First-principles data

According to r²SCAN, TiCoRuZn in P4mm has a Bader volume averaged over Ti sites of 9.2 Å3, a Bader volume averaged over Co sites of 14.1 Å3, a Bader volume averaged over Ru sites of 17.8 Å3 and a Bader volume averaged over Zn sites of 11.8 Å3.

At the r²SCAN level, Hf<sub>2</sub>TiRh<sub>3</sub> in Immm shows a Bader volume averaged over Hf sites of 13.6 Å3, a Bader volume averaged over Ti sites of 9.2 Å3 and a Bader volume averaged over Rh sites of 21.2 Å3.

According to r²SCAN, MnFePt<sub>2</sub> in Cmmm has a Bader volume averaged over Mn sites of 9.9 Å3, a Bader volume averaged over Fe sites of 10.2 Å3 and a Bader volume averaged over Pt sites of 18.5 Å3.

At the r²SCAN level, ZrZn4 in Imma shows a Bader volume averaged over Zr sites of 15.1 Å3 and a Bader volume averaged over Zn sites of 16.1 Å3.

At the r²SCAN level, LaMgH5 in Cmcm shows a Bader volume averaged over La sites of 20.0 Å3, a Bader volume averaged over Mg sites of 5.2 Å3 and a Bader volume averaged over H sites of 8.8 Å3.

At the r²SCAN level, Ti<sub>4</sub>Zn<sub>3</sub>Al<sub>2</sub> in C2/m shows a Bader volume averaged over Ti sites of 12.8 Å3, a Bader volume averaged over Zn sites of 18.6 Å3 and a Bader volume averaged over Al sites of 17.2 Å3.

According to r²SCAN, TaNiP8 in P-31c has a Bader volume averaged over Ta sites of 13.4 Å3, a Bader volume averaged over Ni sites of 10.7 Å3 and a Bader volume averaged over P sites of 16.0 Å3.

According to r²SCAN, Mg<sub>3</sub>NbPd<sub>4</sub> in P4/mmm has a Bader volume averaged over Mg sites of 5.5 Å3, a Bader volume averaged over Nb sites of 14.8 Å3 and a Bader volume averaged over Pd sites of 23.6 Å3.

According to r²SCAN, K<sub>2</sub>Y<sub>2</sub>Sb<sub>2</sub>S<sub>9</sub> in Pba2 has a Bader volume averaged over K sites of 20.6 Å3, a Bader volume averaged over Y sites of 14.4 Å3, a Bader volume averaged over Sb sites of 21.1 Å3 and a Bader volume averaged over S sites of 28.5 Å3.

According to r2SCAN+U, AcZnPuO<sub>6</sub> in P312 has a Bader volume averaged over Zn sites of 8.9 Å3, a Bader volume averaged over Ac sites of 22.9 Å3, a Bader volume averaged over Pu sites of 12.9 Å3 and a Bader volume averaged over O sites of 15.2 Å3.

According to r²SCAN, Y2ZnGe3 in Pnma has a Bader volume averaged over Y sites of 16.2 Å3, a Bader volume averaged over Zn sites of 16.1 Å3 and a Bader volume averaged over Ge sites of 25.7 Å3.

According to r2SCAN+rVV10, C<sub>6</sub>H<sub>9</sub>O<sub>9</sub>P<sub>3</sub> in P-1 has a Bader volume averaged over C sites of 11.5 Å3, a Bader volume averaged over H sites of 2.8 Å3, a Bader volume averaged over P sites of 3.5 Å3 and a Bader volume averaged over O sites of 17.8 Å3.

At the r²SCAN level, Hf<sub>2</sub>ZrNi<sub>2</sub>Pd<sub>2</sub>As<sub>4</sub> in Pm shows a Bader volume averaged over Hf sites of 13.5 Å3, a Bader volume averaged over Zr sites of 14.1 Å3, a Bader volume averaged over Ni sites of 12.7 Å3, a Bader volume averaged over Pd sites of 18.5 Å3 and a Bader volume averaged over As sites of 20.9 Å3.

At the r2SCAN+rVV10 level, Sr8SnBi5 in I-4 shows a Bader volume averaged over Sr sites of 22.2 Å3, a Bader volume averaged over Sn sites of 55.6 Å3 and a Bader volume averaged over Bi sites of 56.9 Å3.

At the r2SCAN+rVV10 level, CsK<sub>4</sub>Cl<sub>5</sub> in Immm shows a Bader volume averaged over Cs sites of 37.3 Å3, a Bader volume averaged over K sites of 22.0 Å3 and a Bader volume averaged over Cl sites of 39.8 Å3.

At the r2SCAN+rVV10 level, K<sub>2</sub>AgNbS<sub>4</sub> in Fddd shows a Bader volume averaged over K sites of 23.4 Å3, a Bader volume averaged over Ag sites of 21.6 Å3, a Bader volume averaged over Nb sites of 14.0 Å3 and a Bader volume averaged over S sites of 34.1 Å3.

According to r²SCAN, La8Au2In in C2/m has a Bader volume averaged over La sites of 31.1 Å3, a Bader volume averaged over Au sites of 37.3 Å3 and a Bader volume averaged over In sites of 42.8 Å3.

According to r²SCAN, Tl<sub>2</sub>B<sub>4</sub>O<sub>7</sub> in P-1 has a Bader volume averaged over Tl sites of 31.8 Å3, a Bader volume averaged over B sites of 1.4 Å3 and a Bader volume averaged over O sites of 14.8 Å3.

At the r2SCAN+rVV10 level, PdRhTe<sub>4</sub> in P2/m shows a Bader volume averaged over Pd sites of 18.3 Å3, a Bader volume averaged over Rh sites of 17.8 Å3 and a Bader volume averaged over Te sites of 27.5 Å3.

At the r²SCAN level, HfPd5Cu2 in I4/mmm shows a Bader volume averaged over Hf sites of 12.3 Å3, a Bader volume averaged over Pd sites of 16.3 Å3 and a Bader volume averaged over Cu sites of 11.2 Å3.

According to r2SCAN+rVV10, SrYAlSe<sub>4</sub> in P2<sub>1</sub>/m has a Bader volume averaged over Sr sites of 19.7 Å3, a Bader volume averaged over Y sites of 15.8 Å3, a Bader volume averaged over Al sites of 5.5 Å3 and a Bader volume averaged over Se sites of 35.8 Å3.

At the r²SCAN level, Rh<sub>5</sub>AgGa<sub>4</sub> in P4/mmm shows a Bader volume averaged over Rh sites of 16.2 Å3, a Bader volume averaged over Ag sites of 16.0 Å3 and a Bader volume averaged over Ga sites of 10.6 Å3.

According to r²SCAN, Rh<sub>2</sub>VGe in Cmcm has a Bader volume averaged over Rh sites of 16.6 Å3, a Bader volume averaged over V sites of 9.9 Å3 and a Bader volume averaged over Ge sites of 13.1 Å3.

According to r²SCAN, BaPdInSn2 in I4mm has a Bader volume averaged over Ba sites of 27.9 Å3, a Bader volume averaged over Pd sites of 24.8 Å3, a Bader volume averaged over In sites of 27.1 Å3 and a Bader volume averaged over Sn sites of 28.3 Å3.